DFT results

Q: What does DFT-r2SCAN give for Rh at the Σ13 (510)[001] STGB in bcc Mo (substituting for Mo 2.2 Å from the boundary plane, one solute atom per 0.76 nm²) (remark: this method missed its lab check)?
A: The segregation energy from a substitutional site in bulk Mo (negative if bound) is -0.66 eV.